DFT results

Zr2Ta2AlC3 (P3m1), neutral aluminum vacancy (V_{Al}) (next to 6 Al and 6 Zr), pure-element reservoirs, 48-atom supercell | r2SCAN+SOC | formation energy E_f 3.18 eV
Sb4SSe3Te2 (Cm), neutral S-on-Sb antisite (site 2 of 4), 30-atom cell, from the pure elements | rev-vdW-DF2 | formation energy E_f 1.32 eV
KLiZnTe2 (I-4m2), neutral Te-on-Zn antisite, 25-atom cell, from the pure elements | hybrid DFT (HSE06) (remark: doubtful: it includes the strain energy of another functional's geometry) | formation energy E_f 2.57 eV
Mg8In (I4/mmm), neutral magnesium vacancy (V_{Mg}) (next to 1 In and 11 Mg), 27-atom supercell, Mg-rich conditions | OFR2 (remark: doubtful: it includes the strain energy of another functional's geometry) | formation energy E_f 0.92 eV
ordered Si1.5Ge0.5C (P-4m2), neutral fluorine interstitial (F_{i}), pure-element reservoirs, 48-atom supercell | hybrid DFT (HSE06) (remark: doubtful: it includes the strain energy of another functional's geometry) | formation energy E_f -1.77 eV
TiAgAl2 (P4mm), neutral silver vacancy (V_{Ag}), pure-element reservoirs, 32-atom supercell | DFT-PBEsol | formation energy E_f 1.04 eV
ZrPd14Bi (P4/mmm), neutral palladium vacancy (V_{Pd}) (site 3 of 5), pure-element reservoirs, 32-atom supercell | r2SCAN+D3(BJ)+SOC (remark: doubtful: it includes the strain energy of another functional's geometry) | formation energy E_f 1.88 eV
Zr3AlCN (P-3m1), neutral carbon vacancy (V_{C}), pure-element reservoirs, 36-atom supercell | DFT (r2SCAN) | formation energy E_f 2.77 eV
CsK2Au3Sb2 (R-3m), neutral K vacancy, 32-atom cell, from the pure elements | PET-OMat-S (machine-learned potential) | formation energy E_f 1.03 eV
Al2BAs3 (Imm2), neutral boron self-interstitial (B_{i}), pure-element reservoirs, 30-atom supercell | r2SCAN+D3(BJ) (remark: doubtful: it includes the strain energy of another functional's geometry) | formation energy E_f 2.23 eV
In5Al2As7 (P1), neutral indium on the arsenic site (In_{As}) (site 6 of 7), pure-element reservoirs, 28-atom supercell | hybrid DFT (HSE06) (remark: doubtful: it includes the strain energy of another functional's geometry) | formation energy E_f 2.93 eV
TiPtSe3Te (P3m1), neutral selenium on the tellurium site (Se_{Te}), pure-element reservoirs, 24-atom supercell | r2SCAN+rVV10 (remark: doubtful: it includes the strain energy of another functional's geometry) | formation energy E_f -0.26 eV
VW2CN2 (P3m1), neutral carbon vacancy (Vac_{C}), pure-element reservoirs, 24-atom supercell | DFT-PBEsol | formation energy E_f 2.25 eV
FeCoPdNi (P4mm), neutral nickel vacancy (V_{Ni}), pure-element reservoirs, 32-atom supercell | vdW-DF2 (remark: doubtful: it includes the strain energy of another functional's geometry) | formation energy E_f 0.71 eV
Cd7HgS2Se6 (P3m1), neutral cadmium vacancy (V_{Cd}) (site 2 of 3), pure-element reservoirs, 32-atom supercell | DFT (r2SCAN) | formation energy E_f 3.89 eV
Mg2Ir3Zn6 (C2/m), neutral iridium vacancy (V_{Ir}) (next to 1 Ir, 3 Mg and 8 Zn), pure-element reservoirs, 33-atom supercell | DFT-PBEsol | formation energy E_f 1.15 eV
V3FeGaSe8 (R3m), neutral V vacancy, 26-atom cell, from the pure elements | DFT-PBEsol (remark: doubtful) | formation energy E_f 2.84 eV
IrPtGe2 (P21/m), neutral platinum vacancy (V_{Pt}), pure-element reservoirs, 32-atom supercell | DFT (r2SCAN) | formation energy E_f 1.74 eV
GaAl3N4 (P-4m2), neutral N vacancy (next to 2 Al and 2 Ga), 32-atom cell, from the pure elements | hybrid DFT (HSE06) (remark: doubtful: it includes the strain energy of another functional's geometry) | formation energy E_f 5.03 eV
Pd2Au8Al (P-1), neutral palladium vacancy (V_{Pd}), pure-element reservoirs, 33-atom supercell | PET-OMAD-S (machine-learned potential) | formation energy E_f 0.97 eV
TiWAlC (P-6m2), neutral Al vacancy (next to 6 Al and 6 W), 32-atom cell, from the pure elements | DFT-PBEsol | formation energy E_f 2.29 eV
Nb5B2As (Fmmm), neutral Nb vacancy (3-fold site), 32-atom cell, from the pure elements | DFT (r2SCAN) | formation energy E_f 3.99 eV
TiPt12In3 (P4/mmm), neutral platinum vacancy (V_{Pt}) (site 3 of 5), pure-element reservoirs, 32-atom supercell | MACE-MPA-0 (machine-learned potential) | formation energy E_f 1.15 eV
Ba4PtPdBr2 (P2/m), neutral barium vacancy (V_{Ba}) (next to 3 Br, 1 Pd and 2 Pt), pure-element reservoirs, 32-atom supercell | DFT-PBEsol | formation energy E_f 2.37 eV